Q: What does DFT-r2SCAN give for Ba$_{2}$CaMgPb$_{2}$ [P2$_{1}$/c, no. 14] (2 + 2 superlattice)?
A: The average distance d$_{avg}$ from Ca to the 4 nearest atoms is 3.250 Å and the average distance d$_{avg}$ from Mg to the 4 nearest atoms is 3.170 Å.